Calculated properties

InAs(110) with a WB2 overlayer by r2SCAN with HSE06 band edges (remark: this method failed its lab check) -> n-type Schottky barrier -0.41 eV, p-type Schottky barrier 0.66 eV
4H-SiC(000-1) with an YZn3 overlayer by r2SCAN with HSE06 band edges (remark: this method failed its lab check) -> n-type Schottky barrier 2.04 eV, p-type Schottky barrier 1.09 eV
amorphous Ba0.8Ga0.2O0.8N0.2 on 3C-SiC by r2SCAN with hybrid band edges (remark: a learned potential made the glass; this method failed its lab check) -> conduction-band offset ΔEc (insulator relative to the semiconductor) 0.769 eV, valence-band offset ΔEv (hole barrier) -0.463 eV
AlGaN2(0001) with a CaGe2 overlayer by r2SCAN with HSE06 band edges (remark: this method failed its lab check) -> n-type Schottky barrier 1.67 eV, p-type Schottky barrier 2.51 eV